First-principles data

Within r2SCAN+D3(BJ), Hf3TiSe8 [R-3m] is found to have a calculated E_g of 0.3 eV.